Calculated properties

ordered Ge$_{0.5}$Si$_{2.5}$N$_{4}$ (#6) was studied in HSE06@PBE, where its computed widest band gap in the vicinity of the Fermi level equals 5.718 eV and its computed highest occupied to lowest unoccupied eigenvalue gap equals 5.718 eV.
Within DFT (LDA), a 2D sheet of alpha-PbO (2 ML) is found to have a cleavage energy of 0.33 J m⁻².
Within DFT (PBE), the fct CoPt (101) surface (13.1 Å thick film) is found to have an electronic DOS in a window of about ±0.2 eV centered on the Fermi energy of 1.193 states/eV per atom, a DOS spin polarization near E$_{F}$ of -67.86 % and a maximum site-projected spin moment of 1.960 Bohr magnetons.
Within revPBE, the wurtzite AlAs (10$\bar{1}$0) surface (3.5 Å thick film) (remark: doubtful: it includes the strain energy of another functional's geometry) is found to have a surface energy σ of 0.50 J m⁻².